According to r2SCAN+rVV10, β-cristobalite SiO$_{2}$ (space group I$\bar{4}$2d) (ε = +2% along [110], all other strain components zero) has a ΔE vs. the undeformed cell of 0.399 meV atom⁻¹ and a uniaxial stress (tension positive) of 1.093 GPa. At the r2SCAN level, NbSiC2 (space group R3m) shows an in-plane ρ$_{0}$ × λ (⊥ c) of 15.35 10⁻¹⁶ Ω m² and a c-axis resistivity–mean free path product of 13.08 10⁻¹⁶ Ω m². According to vdW-DF-cx, CaAgPO$_{4}$ (space group I$\bar{4}$) has a hole conductivity effective mass (directional harmonic mean) of 4.243 m_e. According to WC, MnPt4 (space group I4/m) (remark: not the ground state) has a total magnetic moment per atom of 0.9 Bohr magnetons per atom. According to HSE06, La$_{5}$Ag (space group P4/mmm) (biaxial ε$_{∥}$ = +2%, (110) plane) (remark: without LO-TO splitting) has a highest-frequency Γ mode without LO–TO splitting of 95 cm^-1. According to PBEsol, LiO (space group P4$_{2}$/mnm) (ε$_{biax}$ = -3% in the (001) plane, all other strains zero) has a ΔE vs. the undeformed cell of 6.798 meV atom⁻¹ and an avg. in-plane stress (+ = tension) of -3.152 GPa. According to optB86b-vdW, TiPd$_{3}$Au$_{2}$ (space group Cmmm) (remark: doubtful: it includes the strain energy of another functional's geometry) has a formation energy from the elements of -0.5 eV per atom. According to HSE06, MoRh$_{5}$ (space group P$\bar{6}$2m) has a formation energy from the elements of -0.2 eV per atom. At the HSE12 level, Mg$_{2}$CdIr$_{9}$ (space group Imm2) shows a calculated E$_{gap}$ of 0.0 eV. According to HSEsol, CaLiAuAl (space group Cmc21) has a calculated E$_{gap}$ of 0.0 eV. At the MS-PBEl level, Al$_{2}$STe$_{2}$ (space group I4$_{1}$md) (remark: doubtful) shows a hole conductivity effective mass (directional harmonic mean) of 0.387 m_e. At the Stillinger-Weber (force field) level, CdHg$_{3}$ZnSe$_{5}$ (space group Imm2) (8 GPa) (remark: without LO-TO splitting) shows a highest-frequency Γ mode without LO–TO splitting of 339 cm^-1.